r2SCAN+rVV10 gives NiCd4Zn3Sn8Sb16 (I-4, tetragonal) a magnetization M of 0.00 μB per atom.
optB86b-vdW gives Sr2Ir (P-3m1) an interlayer slip barrier per unit area of 4.87 meV/Å^2 and a sliding barrier ΔE_slide (larger value if there are two inequivalent gaps) of 4.87 meV/Å^2.